First-principles data

Formula; Symmetry; System; Theory; Result
rhombohedral GePb₃Si₆; R3m; -; GGA-PBEsol; volume 25.6 Å³/atom
orthorhombic AlNO₂Zn₂; Cmc2₁; -; r2SCAN+D3(BJ); static dielectric constant 8.7
CaRh2AlSi; I4mm; at 5 GPa; GGA-PBEsol; volume 16.5 Å³/atom
Al5N2P3; R3m; -0.8% uniaxial strain along [11-20]; PET-OMAD-S (machine-learned potential); "energy relative to the unstrained cell 0.356 meV/atom; uniaxial stress, positive in tension -0.882 GPa"